Crystal  Symmetry  System  Method  RI at 589 nm (incl. excitons)  experiment
zinc-blende ZnS  -  -1% equibiaxial strain in (111)  HSE06+BSE  2.595  unstrained ZnS (zincblende, F-43m): refractive index 2.37 (average index)
AlKS2  No. 5  -  HSE06+BSE  2.006  -
HfBa2O4  No. 139  -  G0W0+BSE  2.104  -
Al2CaO4  No. 11  +1.6% equibiaxial strain in (001)  HSE06+BSE  1.847  unstrained Al2CaO4 (P21/c): refractive index 1.643 (at 589 nm)
titanite-type CaGe2O5  No. 15  -  HSE06+BSE  1.974  -
ordered Sn0.5Ge0.5S2  No. 82  -  HSE06+BSE  2.596  -
zinc-blende BN  -  shear strain of +3% between the [110] and [001] directions  HSE06+BSE  2.244  unstrained BN (cubic, F-43m): refractive index 2.12
4H-SiC  No. 186  -  HSE06+BSE  2.648  refractive index 2.698 (4H, at 498 nm)
Al2GaN2As  No. 4  -  HSE06+BSE  2.916  -
ScBi2O4F  No. 12  -  HSE06+BSE  2.509  -
ordered Mg0.25Zn0.75O  No. 65  -2.4% [100] uniaxial strain  HSE06+BSE  2.082  -
Ga5AlN6  No. 146  -  HSE06+BSE  2.338  -
SrIBr  Pnma  -  HSE06+BSE  2.228  -
ordered Sc0.5Al0.5N  No. 156  P = 10 GPa  G0W0+BSE  2.394  -
ordered Mg0.75Zn0.25O  No. 12  +1.5% (100) biaxial strain, out-of-plane dimension fixed  HSE06+BSE  1.928  -
chalcopyrite AlCuS2  No. 122  +3% equibiaxial strain in (110)  HSE06+BSE  2.560  unstrained AlCuS2 (chalcopyrite, I-42d): refractive index 2.4
CaMg7O8  P3m1  -  G0W0+BSE  1.691  -
TeSeO6  R-3  -1.2% uniaxial strain along [0001]  G0W0+BSE  2.307  -
Sr2ZnSe2F2  P-4m2  on the lattice of Sr2ZnTe2F2  G0W0+BSE  2.362  -
γ-AlNaO2  -  -  HSE06+BSE  1.696  AlNaO2 (Pna21): refractive index 1.566 (at 589 nm)
Ba2SrBr6  P-62m  -  HSE06+BSE  2.046  -
MgTe  No. 225  -  G0W0+BSE  3.127  -
Al2BaS2Se2  No. 66  -  HSE06+BSE  2.333  -
ordered Mg0.5Zn0.5S  No. 122  +3% [110] uniaxial strain  HSE06+BSE  2.356  -
AgCuB2S4  No. 82  -  HSE06+BSE  2.868  -
Mg2SiO4  Fd-3m  -1.2% biaxial strain in the (001) plane  HSE06+BSE  1.760  unstrained Mg2SiO4 (forsterite, Pnma): refractive index 1.66 (at 589 nm)
zinc-blende MgSe  No. 216  P = 1 GPa  HSE06+BSE  2.439  MgSe (phase not stated) at ambient pressure: refractive index 2.48 (at 589 nm)
Zn3BeS4  No. 38  -  HSE06+BSE  2.558  -
InLuB2O6  No. 148  -  HSE06+BSE  1.922  -
Ga2ZnGeN4  No. 121  -  HSE06+BSE  2.406  -
SiSSe  No. 46  P = 8 GPa  G0W0+BSE  2.577  -
Bi2ScAlO6  R3  +0.75% biaxial strain in the (0001) plane  HSE06+BSE  2.582  -